DFT results

compound, system, theory, shortest bond between an Ir atom of the adsorbate and an Ir atom of the surface [Å], shortest O–Ir bond length between adsorbate and surface [Å], shortest C–Ir bond length between adsorbate and surface [Å], maximum C–C bond distance in the adsorbate [Å], longest carbon-oxygen bond length in the adsorbate [Å], longest iridium-oxygen bond length in the adsorbate [Å]
Ir(CH3C(O)CC(CH3)O)(acac)2 adsorbed on Ir(111), acac: acetylacetonate, rev-vdW-DF2, 2.58, 2.10, 2.05, 1.55, 1.43, 2.08